Within HSEsol, a D019 GaFe₃(101̄0) slab (P6₃/mmc, hexagonal) (13.2 Å thick) (remark: doubtful: it includes the strain energy of another functional's geometry) is found to have an E_surf of 1.77 J/m2.